Simulation summary

We ran r²SCAN on Zn6Au5 in #71 and found that its gold 5d occupation number per atom is 9.8, its occupied Au 5d band centre relative to EF is -5.14 eV, its zinc 3d occupation number per atom is 10 and its occupied Zn 3d band centre relative to EF is -7.75 eV.
When P4S10 in #2 is calculated with HSE, the calculated minimum direct energy gap is 3.38 eV and the calculated Eg (with SOC) is 3.35 eV.
We ran r²SCAN on SrCa3GeSi3 in Pmm2 and found that its resistivity × MFP, worst axis is 67.3 ×10⁻¹⁶ Ω m².
We ran r²SCAN on NpRb2CsF8 in #119 and found that its modulus of the Np atomic spin moment with SO coupling is 1.68 μB and its net spin moment with SOC is 1.88 μB per formula unit.
When Rh3Fr2S4 in #69 is calculated with r2SCAN+rVV10, the modulus of the Rh atomic spin moment with SO coupling is 0.72 μB and the net spin moment with SOC is 2.99 μB per formula unit.
When Mg2CaBa3 in #123 is calculated with r²SCAN, the elastic shear modulus is 9.5 GPa, the modulus of elasticity is 23.3 GPa, the Poisson's coefficient ν is 0.23, the density is 3.00 g cm⁻³, the bulk modulus is 14.4 GPa and the universal anisotropic index is 1.6.
We ran r²SCAN on TiRh2Sr4O9 in #150 and found that its r2SCAN gap without SOC is 2.35 eV.
We ran r²SCAN on Sn4IrNi2 in #166 and found that its dip position in the reflection spectrum is 670 nm and its R_min at the reflectivity dip is 50 %.